DFT results

formula & space group & theory & ΔHf [eV atom⁻¹] \\
\hline
Ca2 Li1 Rh3 & #166 & rVV10 & -0.41 \\
Al1 As3 Bi1 In3 & #160 & PBEsol & -0.11 \\